Task: estimate the r2SCAN+rVV10 result for a surface Si atom (bonded to 4 O; 1.8 Å below the surface's top heavy atom; one of 4 alike) of SiO$_2$(101) (α-cristobalite, single SiOH: 4.9 nm⁻²).
Answer: shortest bond length Si-O 1.61 Å and longest bond length Si-O 1.63 Å